Calculated properties

- bare zinc-blende ZnS(110), surface Zn atom (bonded to 3 S, and to Br of the adsorbate; 0.1 Å below the adsorbate-free surface's top heavy atom) beside reacted HBr (split into Br (on Zn) and H (on S)), coverage 0.82 per nm²: r2SCAN ΔSCF on r2SCAN+rVV10 geometries (remark: its lab check passed, but had no case like this; its calibration, in a metal, may not carry over; other products may be lower) BE(Zn 2p3/2) relative to E_vac of the surface prior to adsorption (single-line experimental calibration) 1026.85 eV
- Ge(100)-(2×1):Br with one Br per dimer atom, etch step (*Ge)GeBr3 → *GeBr + GeBr2(g) (GeBr2 leaving; once the site has reacted with 2 Br2), 1.28 nm² cell: RPBE//r2SCAN+rVV10 (remark: r2SCAN+rVV10 missed its lab check on barriers; a state is metallic, and so sensitive to the k-mesh; includes the strain of a crowded layer; other bonds change too; the group first parts from its back bond; the path was followed in a higher electronic state) activation energy, E_a, relative to an intermediate 0.98 eV
- Rh (Fm-3m), in shear on (001) along [110], other stresses relaxed: r2SCAN (remark: this method missed its lab check; in r2SCAN an instability sets in before the peak) theoretical shear strength at the first true-stress peak 23.5 GPa, theoretical strength as a fraction of the shear modulus (τ_th/μ) 0.118
- zirconium disilicide (Cmcm, no. 63), helium hopping between interstitial positions: PBEsol on rescaled r2SCAN geometries (remark: not checked against measurements; reaching this path from the most stable site may cost more) migration energy E_m within the (010) plane excluding ZPE 1.56 eV, E_m in the (010) plane (incl. r2SCAN ZPE) 1.50 eV
- MgO (Fm-3m), Ag on Mg's site, net spin 2 μB at charge +1 and 1 μB at charge 0: r2SCAN (remark: such values missed their lab check) FWHM at 0 K of the luminescence from electron capture by a centre of charge +1 0.64 eV
- α-cristobalite SiO2(101) with 4.9 single silanols per nm², reaction Ta-O-H* + SiH(NMe2)3 → Ta-O-SiH(NMe2)2* + HNMe2 (next cycle's ligand exchange; following O-H* + TaCl5 → O-TaCl4* + HCl and then O-TaCl4* + H2O → O-TaCl3(OH)* + HCl and then O-TaCl3(OH)* + H2O → O-TaCl2(OH)2* + HCl and then O-TaCl2(OH)2* + H2O → O-TaCl(OH)3* + HCl and then O-TaCl(OH)3* + H2O → O-Ta(OH)4* + HCl; the grafted Ta is bonded to one O and one OH of the surface), 1.63 nm² cell: r2SCAN+rVV10 (remark: this method missed its lab check on barriers; a barrierless path may exist; a higher saddle may lie on the way; the saddle covers only a later part of the step) activation energy from the adsorbed state 0.42 eV, TS energy relative to isolated reactants -0.93 eV, overall activation energy (maximum energy increase from any state to any later state, including desorption) 0.43 eV
- molybdenum mononitride (Pnma, no. 62), point defect Ga_N, rich limits set by the pure elements or spontaneous vacancies, ignoring other compounds: r2SCAN (remark: not checked against measurements; the perfect host can distort, which makes this less sure) Ga impurity formation energy in the Mo-rich limit, referenced to bulk Ga 4.61 eV, Ga impurity formation energy in the N-rich limit, referenced to bulk Ga 5.64 eV
- SiI3CH3 adsorbed on Si-terminated Mo5Si3(110): rev-vdW-DF2 shortest I–Mo bond length between adsorbate and surface 2.83 Å, internal C-H bond length of the adsorbate 1.10 Å, internal C-Si bond length of the adsorbate 1.86 Å, maximum Si-I bond length within the adsorbate 2.64 Å